Simulation summary

Q: What does r2SCAN+SOC give for a Cd-for-In substitution (CdIn) in AuBaInZn (R3m) (1 out of 8)?
A: The DOS within ~0.4 eV of E_F is 0.610 states/eV per atom.

Task: estimate the rMS-RPBEl result for a Mn-for-Cu substitution (MnCu) in Cu₂LaMg₆ (P4/mmm) (with 25% manganese) (remark: doubtful: the k-mesh, or the interpolation on it, may be too coarse).
Answer: DOS within ~0.4 eV of E_F 0.543 states/eV per atom and spin polarization near the Fermi level -5.37 %

Task: estimate the vdW-DF3-opt1 result for AgY₅ (P4/mmm).
Answer: DOS within ~0.4 eV of E_F 1.420 states/eV per atom

Q: What does HISS give for Ag₄Al₃Sr₂Zn (P4̄m2)?
A: The DOS within ~0.4 eV of E_F is 0.399 states/eV per atom.

Q: What does r2SCAN+SOC give for an Al-for-Zn substitution (AlZn) in AgLaZn₂ (Fm3̄m) (1 out of 16)?
A: The DOS within ~0.4 eV of E_F is 0.420 states/eV per atom.

Q: What does HISS give for a neutral native Te interstitial (Teᵢ) in Hf₆NiTe₂ (P31m) (27-atom supercell)?
A: The DOS within ~0.4 eV of E_F is 0.524 states/eV per atom.

Q: What does PBEsol give for a B-for-C substitution (BC) in CGe₃Si₃Sn (Pmm2) (1 out of 4)?
A: The DOS within ~0.4 eV of E_F is 0.155 states/eV per atom.

Task: estimate the PBEsol result for Co₃FeSc₄ (Fmmm) (remark: doubtful: it relaxed to a cell whose proportions differ from the given one's by over 8%).
Answer: DOS within ~0.4 eV of E_F 0.826 states/eV per atom

Task: estimate the LDA result for B₁₈PbRu₁₇ (R3m).
Answer: DOS within ~0.4 eV of E_F 0.338 states/eV per atom

Task: estimate the optPBE-vdW result for C₃Ta₂TiV (R3m) (remark: doubtful: the average over energy may be far from the value at the Fermi level itself, and can even change the other way).
Answer: DOS within ~0.4 eV of E_F 0.561 states/eV per atom

Task: estimate the rMS-RPBEl result for BaBiP₂Pd₄ (P4/mmm).
Answer: DOS within ~0.4 eV of E_F 0.607 states/eV per atom

Q: What does EV93 give for Pd5Bi2 (P-1)?
A: The DOS within ~0.4 eV of E_F is 0.489 states/eV per atom.

Q: What does LDA give for CoNiSi (Pnma)?
A: The DOS within ~0.4 eV of E_F is 0.787 states/eV per atom.

Task: estimate the PBEsol result for a Ga-for-Si substitution (GaSi) (next to 6 Pd and 3 Zr) in PdSiZr (P31m) (1 out of 9).
Answer: DOS within ~0.4 eV of E_F 0.508 states/eV per atom

Task: estimate the PBEsol result for a neutral vanadium vacancy (Vac_V) in C₂Ti₂V (C2/m) (30-atom supercell) (remark: doubtful: the average over energy may be far from the value at the Fermi level itself, and can even change the other way).
Answer: DOS within ~0.4 eV of E_F 0.559 states/eV per atom

Task: estimate the PBEsol result for neutral antisite Co on the Pt sublattice (CoPt) (5-fold site) in Ca₂CoPt₃Si₄ (P4̄m2) (30-atom supercell).
Answer: DOS within ~0.4 eV of E_F 0.514 states/eV per atom, spin polarization near the Fermi level 4.57 % and maximum local spin moment 0.428 Bohr magnetons

Task: estimate the PBEsol result for a K-for-Li substitution (KLi) in CdF₆LiRb₂ (Fm3̄m) (1 out of 4).
Answer: DOS within ~0.4 eV of E_F 0.607 states/eV per atom

Q: What does r²SCAN give for a Sb-for-Sn substitution (SbSn) in CSi₆Sn (P3m1) (1 out of 4)?
A: The DOS within ~0.4 eV of E_F is 0.123 states/eV per atom.

Q: What does r2SCAN+SOC give for a neutral Mg vacancy (VMg) (next to 3 Hf, 3 Mg and 8 Pt) in HfMg₂Pt₃ (P3̄m1) (36-atom supercell)?
A: The DOS within ~0.4 eV of E_F is 0.447 states/eV per atom.

Task: estimate the rMS-RPBEl result for a Pb-for-Ta substitution (PbTa) in L12 Rh₃Ta (Pm3̄m) (1 out of 8).
Answer: DOS within ~0.4 eV of E_F 0.574 states/eV per atom

Q: What does EV93 give for a neutral Zn vacancy (site 1 of 3) in SrMg2Zn9 (C2/m) (36-atom cell)?
A: The DOS within ~0.4 eV of E_F is 0.271 states/eV per atom.

Task: estimate the r²SCAN result for a K-for-La substitution (KLa) (next to 6 La and 6 Sc) in La₂Sc (R32) (1 out of 16).
Answer: DOS within ~0.4 eV of E_F 1.510 states/eV per atom

Q: What does PBEsol give for C₅Hf₂NbTa₂ (I4/mmm)?
A: The DOS within ~0.4 eV of E_F is 0.289 states/eV per atom.

Task: estimate the r²SCAN result for neutral antisite Ru on the Ir sublattice (RuIr) (next to 6 La and 1 Ru) in Ir₂La₆RhRu (R3) (30-atom supercell).
Answer: DOS within ~0.4 eV of E_F 0.532 states/eV per atom

Q: What does HSE06 give for a vanadium-for-Ta substitution in Au₄Ta (C2/m) (1 out of 6)?
A: The DOS within ~0.4 eV of E_F is 0.433 states/eV per atom, the spin polarization near the Fermi level is 2.06 %, the total magnetization of the cell is 2.826 Bohr magnetons and the maximum local spin moment is 2.623 Bohr magnetons.

Task: estimate the HSE06 result for As substituting for Al in Cu2Sb-type MnAlGe (P4/nmm) (1 in 8).
Answer: DOS within ~0.4 eV of E_F 0.333 states/eV per atom, spin polarization near the Fermi level -26.04 %, total magnetization of the cell 26.5 Bohr magnetons and maximum local spin moment 3.608 Bohr magnetons

Task: estimate the PBEsol result for K₃O₉ScTa₂ (P3̄m1).
Answer: DOS within ~0.4 eV of E_F 0.568 states/eV per atom

Q: What does r²SCAN give for a Sb-for-Nb substitution (SbNb) (next to 4 C and 2 N) in C₂N₂NbTi₃ (Pm) (1 out of 4)?
A: The DOS within ~0.4 eV of E_F is 0.359 states/eV per atom.

Q: What does PBEsol give for Co₂Ni₄Pd₅ (P2/m)?
A: The DOS within ~0.4 eV of E_F is 1.268 states/eV per atom, the spin polarization near the Fermi level is -51.69 % and the maximum local spin moment is 1.891 Bohr magnetons.

Task: estimate the HISS result for Ru substituting for W in D019 WIr3 (P63/mmc) (1 in 6).
Answer: DOS within ~0.4 eV of E_F 0.455 states/eV per atom

Task: estimate the OFR2 result for V7Ge (I4/mmm).
Answer: DOS within ~0.4 eV of E_F 1.226 states/eV per atom

Task: estimate the r²SCAN result for SrNi2Ge2 (Fmmm).
Answer: DOS within ~0.4 eV of E_F 0.601 states/eV per atom